Simulation summary

ordered BiSeBr0.75Cl0.25 (Cm) by r2SCAN+D3(BJ) → heat of formation -0.74 eV per atom
Ti4TaCN4 (P3m1) by mBEEF (remark: doubtful: it includes the strain energy of another functional's geometry) → heat of formation -1.18 eV per atom